{"formula": "NpGa3", "sg": "P4/mmm", "case": "+2.25% uniaxial strain along [110]", "xc": "DFT-HSE06", "remark": "not the ground state", "net spin moment [μB/atom]": 0.0}
{"formula": "cubic Ba2CoOsO6", "sg": "Fm-3m", "xc": "DFT-PBEsol", "remark": "not the ground state", "net spin moment [μB/atom]": 0.4}
{"formula": "trigonal Ti3Co3Cu4", "sg": "P3m1", "xc": "DFT-PBEsol", "net spin moment [μB/atom]": 0.5}
{"formula": "triclinic CuS2O7", "sg": "P-1", "case": "at 3 GPa", "xc": "GAM", "net spin moment [μB/atom]": 0.1}
{"formula": "MnPtCo2", "sg": "P4/mmm", "xc": "rMS-RPBEl", "net spin moment [μB/atom]": 1.7}
{"formula": "trigonal Mo2MnS2Se4", "sg": "P3m1", "xc": "rVV10", "remark": "not the ground state; doubtful", "net spin moment [μB/atom]": 0.2}
{"formula": "Tb2O3", "sg": "P-3m1", "case": "-1% biaxial strain in the (0001) plane", "xc": "DFT-PBEsol", "net spin moment [μB/atom]": 2.4}
{"formula": "orthorhombic WCo5", "sg": "Cmmm", "xc": "DFT-r2SCAN", "net spin moment [μB/atom]": 1.0}